DFT results

When Mg3ZnO4 (C2/m) is calculated with GGA-PBE, the formation energy is -2.37 eV/atom.
We ran r²SCAN on LuAlP2 (P3m1) (remark: doubtful: it includes the strain energy of another functional's geometry) and found that its formation energy is -0.89 eV/atom.
We ran SevenNet-0 (machine-learned potential) on Mn2PdZn (P4/mmm) and found that its formation energy is -0.12 eV/atom.
When ErNbO₄ (No. 119) is calculated with SevenNet-l3i5 (machine-learned potential), the formation energy is -3.03 eV/atom.
When PdSi (P213) is calculated with GGA-PBEsol, the formation energy is -0.46 eV/atom. Experimentally, PdSi (Pnma) has a formation enthalpy of -57.8 kJ/mol.
We ran MACE-MPA-0+D3(BJ) (machine-learned potential) on KLaAu₄O₈ (No. 82) and found that its formation energy is -1.13 eV/atom.
When Ag2V3BiO8 (P2/c) is calculated with PBE+U, the formation energy is -1.82 eV/atom.
We ran PBE+U on Pb₂MnV₆O₁₈ (No. 146) and found that its formation energy is -2.18 eV/atom.
We ran r²SCAN on SnMgSi2O6 (C2/c) and found that its formation energy is -2.67 eV/atom.
We ran r²SCAN on Ag₂CuSn (No. 187) and found that its formation energy is 0.21 eV/atom.
When a sheet of AsSbS3 is calculated with GGA-PBE, the formation energy is -0.13 eV/atom.
When In₆NAs₅ (No. 156) is calculated with PBE+D3(BJ) (remark: doubtful: it includes the strain energy of another functional's geometry), the formation energy is -0.02 eV/atom.
When BaCaF₂Cl₂ (No. 166) is calculated with GGA-PBEsol (remark: doubtful: it includes the strain energy of another functional's geometry), the formation energy is -2.93 eV/atom.
When CsYHf2O6 (P4/mmm) is calculated with r²SCAN (remark: doubtful: it includes the strain energy of another functional's geometry), the formation energy is -3.45 eV/atom.
When Zn₈S₇Se (No. 42) is calculated with LDA, the formation energy is -0.53 eV/atom.
When Sn₂BiTaO₆ (No. 148) is calculated with LDA, the formation energy is -2.07 eV/atom.